DFT results

## CaIn2P2 in P6_3/mmc, no. 194, (11-20) surface, 8.0 Å film
PBEsol results
surface energy σ: 0.86 J m-2

## TiAuCu2 in P4/mmm, no. 123, (110) surface, 6.7 Å film
PBEsol results
net magnetic moment μ: 0.15 μB per atom